DFT results

rev-vdW-DF2//r2SCAN+rVV10 run on bare Ru(0001), reaction Ru(dmbd)(CO)3 → C9H9O3Ru* + H* (by C-H scission; Ru(dmbd)(CO)3 = tricarbonyl(2,3-dimethylbutadiene)ruthenium) at a full inhibitor layer of aniline (bound by aniline → C6H6N* + ½ H2; 1.9 per nm²), 1.57 nm² cell (remark: not checked against measurements; other bonds change too) finished: E(adsorbed products) − E(separated reactants) = -2.37 eV
r2SCAN+rVV10 run on methylated amorphous SiO2 with 2.8 Si-CH3/nm² and 1.4 OH/nm² (model of SiOCH), reaction [C5H7O2]* + MoO2Cl2 → Cl* + [C5H7O2]MoO2Cl* at a full inhibitor layer of acetylacetone (enol) (bound by Hacac + OH* → C5H7O2* + H2O; 0.7 per nm²), in-plane cell area 1.45 nm² (remark: not checked against measurements; one patch of a glass that a learned potential made; the slab may have a lower form) finished: E(adsorbed products) − E(separated reactants) = 0.89 eV
optB88-vdW//rev-vdW-DF2 run on reaction Al(acac)(CH3)2* → Al(CH3)2* + acac* on Mo(110), acac: acetylacetonate (remark: this method puts whole depositions too far uphill) finished: ΔrE for separately adsorbed species = 0.38 eV
rev-vdW-DF2 run on CCHCHCCHC* → CCHCHC* + CHC* on Rh(111) (remark: not checked against measurements) finished: ΔrE for separately adsorbed species = 0.28 eV
r2SCAN+rVV10 run on amorphous Al2O3 with 7.2 OH per nm², reaction O-H* + MoO2Cl2 → O-MoO2Cl* + HCl at a full inhibitor layer of 1-octanethiol (bound by OctSH + OH* → C8H17S* + H2O; 4.5 per nm²), 1.11 nm² cell (remark: not checked against measurements; one patch of a glass that a learned potential made; the separated products may be too high; the slab has a lower form) finished: reaction energy from the separated reactants to the separated products = 0.80 eV
optB88-vdW//rev-vdW-DF2 run on the reaction CH* → C* + H* on Al-terminated γ-TiAl(110) (remark: not checked against measurements) finished: ΔrE for separately adsorbed species = -0.04 eV
HSE06-D3(BJ)//r2SCAN+rVV10 run on otherwise saturated H/Si(110) surface, reaction SiH2CH3* + H* → SiH2* + CH4(g) (elimination from an adsorbed fragment; the group's CH3 leaves with the other site's H) at two bonded surface atoms (Si-SiH2CH3 and Si-H), A_cell = 1.25 nm² (remark: not checked against measurements; the path's product lies well above the lowest) finished: reaction energy (to the adsorbed products, before desorption) = 2.22 eV